When monoclinic La$_{3}$Ru$_{2}$Si$_{4}$ in C2/m, monoclinic is calculated with r2SCAN, the calculated band gap is 0.00 eV.
We ran r2SCAN on tetragonal Sc$_{4}$MnRu$_{5}$ in P4/mmm, tetragonal and found that its largest spin moment within a sphere is 3.39 μB.
We ran r2SCAN on ZrTi4Co in C2/m and found that its formation energy is -0.06 eV/atom.
We ran r2SCAN on trigonal Zr$_{2}$Rh$_{3}$Cu in P$\bar{3}$m1, trigonal and found that its quadrupole coupling size (Cu) is 2.06 MHz and its highest NQR line (Cu) is 1.03 MHz.
We ran r2SCAN on tetragonal YMnPdSi$_{2}$ in I$\bar{4}$m2, tetragonal and found that its mean Bader charge (Y) is 1.72 e, its mean Bader charge (Mn) is 0.53 e, its mean Bader charge (Pd) is -1.00 e and its mean Bader charge (Si) is -0.62 e.
We ran r2SCAN on orthorhombic Er$_{3}$Ru$_{2}$Ge$_{3}$ in Cmcm, orthorhombic and found that its elastic constant (C11) is 205 GPa, its elastic constant (C12) is 91.9 GPa, its elastic constant (C13) is 66.3 GPa, its elastic constant (C22) is 175 GPa, its elastic constant (C23) is 65.0 GPa and its elastic constant (C33) is 215 GPa.
When cubic RuPtAl$_{2}$ in Fm$\bar{3}$m, cubic is calculated with r2SCAN, the states at Fermi level with spin-orbit coupling is 0.26 per eV per atom and the cohesive energy with spin-orbit coupling is 5.57 eV/atom.
We ran r2SCAN on Sc3Zn in P63/mmc and found that its resistivity times mean free path along worst axis is 39.2 ×10⁻¹⁶ Ω m².
We ran r2SCAN on A15 Nb$_{3}$Os and found that its colour CIELAB (L*) is 84, its colour CIELAB (a*) is -2, its colour CIELAB (b*) is 1 and its colour CIELAB (C*) is 2.
When C13H10N2O8 in P-1 is calculated with r2SCAN+rVV10 shifted to the HSE06 gap, the refractive index at long wavelengths is 1.77, the electronic permittivity is 3.13, the refractive index at 589 nm is 1.82, the birefringence at long wavelengths is 0.308, the birefringence at 589 nm is 0.351 and the Abbe number is 21.
We ran r2SCAN+rVV10 on monoclinic GaTeI$_{7}$ in Pc, monoclinic and found that its hole mass (at 28° from the normal to the bc plane) is 1.1 m_e, its hole mass (along b) is 2.4 m_e and its hole mass (at 6° from [10−1]) is 4.8 m_e.
When ScNiSb in P63/mmc is calculated with r2SCAN, the states at Fermi level with spin-orbit coupling is 0.54 per eV per atom.